At the HSE06 hybrid DFT level, Ga4PtPd3La3 (Imm2) shows a cell volume per atom of 21.6 Å^3/atom.

According to HSE06 hybrid DFT, a neutral S vacancy (site 2 of 6) in Zn7S6Se (R3m) (42-atom cell) has a calculated largest spacing between adjacent energy levels near the Fermi level of 2.467 eV and a calculated gap between the highest occupied and lowest unoccupied levels of 2.467 eV.

At the SevenNet-l3i5 (machine-learned potential) level, a neutral vacant oxygen site (Va_O) (site 1 of 4) in KSO4 (P-1) (24-atom supercell, referenced to the pure elements) shows an energy of formation of -0.46 eV.

According to r2SCAN meta-GGA, lead substituting for silver (Pb_Ag) in IrAg2F6 (P-31m) (sublattice concentration 1/6) has an energy of substitution of -2.86 eV.

At the GGA-PBEsol level, the (11-20) surface of MgSc2Se (R-3m) (7.2 Å film) shows a WF of 3.25 eV.

At the r2SCAN meta-GGA level, neutral oxygen in an interstitial position (O_i) in LuCaNaH6 (P-6) (calculated in a cell of 54 atoms) shows a greatest distance moved by any host atom of 1.073 Å.

At the MACE-MPA-0 (machine-learned potential) level, neutral boron in an interstitial position (B_i) in NiGeP3 (Cc) (30-atom supercell, referenced to the pure elements) shows an energy of formation of 1.19 eV.

At the HSE06 hybrid DFT level, GaCu2Nb (P4/mmm) shows a calculated electronic band gap of 0.00 eV.

At the HSE06 hybrid DFT level, TaBa2Li3N4(001) surface (C2/c) (14.4-Å-thick slab) shows an electron affinity χ of 1.09 eV.

At the HISS level, neutral oxygen in an interstitial position (O_i) in NiNb4P (P4/mcc) (calculated in a cell of 24 atoms) shows a density of states within about 0.4 eV of the Fermi energy of 0.526 states/eV per atom.

According to PET-OMat-S (machine-learned potential), Ba2SrAg (Pnma) has an E_f of -0.15 eV atom⁻¹.

At the HSE06 hybrid DFT level, Ag3TeSe3F (R3m) shows an E_f of -0.39 eV atom⁻¹.

According to HISS, the (100) surface of TiCu2 (Cmcm) (15.7 Å film) has a density of states within about 0.4 eV of the Fermi energy of 0.535 states/eV per atom.

At the MS1 level, RhIr2Cr (I-4m2) shows a density of states within about 0.4 eV of the Fermi energy of 0.805 states/eV per atom, a spin polarization ratio near the Fermi energy of 19.34 % and a largest local magnetic moment (spin contribution) of 1.861 μB.

At the r²SCAN+SOC level, a sheet of MgSnGe2O6 (R3) (3 layers) (remark: doubtful) shows an ionisation energy of 6.18 eV.

According to PBEsol+D3(BJ), Ga substituting for Si (site 2 of 2) in GeSi2N4 (P21/m) (12.5% Ga) (remark: doubtful: the moment doesn't fit the electron count, so bands are partly filled on this k-mesh) has a total spin magnetic moment of the cell of 0.749 μB and a largest local magnetic moment (spin contribution) of 0.269 μB.